DFT results

P-for-Si substitution at the (101) twin interface in MnP-type NiSi, solute coverage of one atom per 1.01 nm²; RPBE (remark: not checked against measurements); impurity segregation energy at the most favourable site with respect to a substitutional lattice site in bulk NiSi (negative = exothermic) -0.19 eV